Calculated properties

Compound & Symmetry & Case & Method & Result \\
\hline
trigonal Ti6O & P-31m & +3.6% uniaxial strain along [0001], other dimensions held & HSE06 & density of states within about 0.2 eV of the Fermi energy 0.491 states/eV per atom; strain energy 17.81 meV per atom; stress along the uniaxial loading direction (positive for tension) 10.26 GPa \\
tetragonal TiZnIn2 & P4/mmm & on the lattice of ScZnIn2 & WC & density of states within about 0.2 eV of the Fermi energy 0.431 states/eV per atom \\
tetragonal HfNi5Al4 & P4/mmm & - & LDA & density of states within about 0.2 eV of the Fermi energy 0.592 states/eV per atom \\
tetragonal TaV2Mo5 & I4/mmm & - & HSE06 & density of states within about 0.2 eV of the Fermi energy 0.459 states/eV per atom; VRH shear modulus G 91.77 GPa; Hill Young's modulus EH 246.3 GPa; single-crystal elastic constant C11 376.4 GPa; single-crystal elastic constant C12 242.2 GPa; single-crystal elastic constant C13 157.5 GPa \\
tetragonal Ti2Ir & I4/mmm & - & LDA & density of states within about 0.2 eV of the Fermi energy 0.427 states/eV per atom; average band velocity magnitude at EF 4.532 10⁵ m/s \\
Lu4NO3 & Pm-3m & - & PBEsol & density of states within about 0.2 eV of the Fermi energy 0.276 states/eV per atom; VRH shear modulus G 111.3 GPa; Hill Young's modulus EH 275.0 GPa; single-crystal elastic constant C11 394.5 GPa; single-crystal elastic constant C12 62.39 GPa; single-crystal elastic constant C44 84.73 GPa \\
tetragonal VAgAl2 & P4/mmm & - & r2SCAN+D3(BJ)-ATM & density of states within about 0.2 eV of the Fermi energy 0.328 states/eV per atom; Drude plasma energy ħω_p averaged over directions 3.816 eV; ωp (basal plane) 3.922 eV; Drude ħω_p (c-axis component) 3.594 eV; mean ρ0 × λ over crystal directions 18.57 10⁻¹⁶ Ω m²; basal-plane ρλ 17.21 10⁻¹⁶ Ω m² \\
hexagonal CoNiP & P-62m & on the lattice of RhNiP & PBEsol & density of states within about 0.2 eV of the Fermi energy 0.751 states/eV per atom; spin polarization ratio near the Fermi energy -19.44 %; largest atomic spin magnetic moment 0.108 μ_B \\